Calculated properties

compound, space group, system, functional, result
Ru, P63/mmc, "Cl-O pair (Cl off-centre on a vacant Ru site and interstitial O), 96-site supercell, 4.22 Å apart, sharing 1 host neighbour, Cl beside 4 Ru, O beside 4 Ru", DFT (r2SCAN), change in total relaxation volume on association of the two defects -2.3 Å^3; maximum displacement d_max of the host atoms 0.65 Å; QTAIM atomic charge q(Cl) -0.52 e; minimum Cl-Ru distance 2.32 Å; distance of the chlorine atom from its nominal lattice position 0.51 Å; QTAIM atomic charge q(O) -0.95 e
Mo, Im-3m, "Ru_Mo–F_Mo pair (with F off-center), 108-site cell, d_pair = 3.30 Å, site-to-site distance 3.15 Å, 2 host neighbors in common, CN(F–Mo) = 5", DFT (r2SCAN), change in total relaxation volume on association of the two defects -0.2 Å^3; maximum displacement d_max of the host atoms 0.07 Å; QTAIM atomic charge q(Ru) -0.88 e; minimum Ru-Mo distance 2.72 Å; distance of the ruthenium atom from its nominal lattice position 0.04 Å; QTAIM atomic charge q(F) -0.79 e